Simulation summary

- clean (100) facet of the cubic polymorph of TaN (distorted structure), Ge atom (in Cl2Ge; bonded to 2 Cl, and to Ta of the surface) of reacted GeCl4 (split into Cl2Ge (on Ta) and 2 × Cl (on Ta)), coverage 0.65 per nm²: PBEsol ΔSCF on r2SCAN+rVV10 geometries (remark: its lab check passed, but had no case like this; the thin slab distorts; the surface is metastable, as it has a lower form; the slab is probably too thin, so it may be 0.4 eV off; a 3p hole stands in for the 3d one; other products may be lower) Ge 3d5/2 binding energy (referenced to the Fermi level, calibrated to one measured line) 29.54 eV
- bare Ge(100) slab with p(2×2) dimer buckling, surface Ge atom (bonded to 3 Ge, and to N of the adsorbate; 0.5 Å below the adsorbate-free surface's top heavy atom; one of 2 alike) beside intact adsorbed ZrCp(NMe2)3, coverage 0.78 per nm²: HSE06 ΔSCF on r2SCAN+rVV10 geometries (remark: its lab check passed, but had no case like this; a 3p hole stands in for the 3d one) Ge 3d5/2 core-level binding energy (CLBE, from the surface's pre-adsorption vacuum level, aligned to one measured peak) 34.28 eV, ΔBE(Ge 3d5/2) vs. the substrate peak 0.46 eV
- clean m-HfO2(001), Ge atom (bonded to 4 H) of intact adsorbed GeH4, coverage 0.95 per nm²: HSE06 ΔSCF on r2SCAN+rVV10 geometries (remark: its lab check passed, but had no case like this; the surface is metastable, as it has a lower form; a 3p hole stands in for the 3d one; at best metastable, as a reacted form is lower) Ge 3d5/2 core-level binding energy (CLBE, from the surface's pre-adsorption vacuum level, aligned to one measured peak) 36.75 eV